Calculated properties

Calculations on Ba3YIrO6 [R-3c, no. 167] with r2SCAN yield a shortest Ir–O bond length of 2.12 Å, a shortest Y–O bond length of 2.28 Å and a shortest Ba–O bond length of 2.67 Å.
Calculations on Na6CaI8 [Fm-3m] (at 300 K) with r2SCAN+rVV10 yield a frequency ω at which the normalized cumulative κ_L of 100 nm grains reaches 50% of 32 cm-1 and a frequency ω at which the normalized cumulative κ_L of 100 nm grains reaches 90% of 65 cm-1.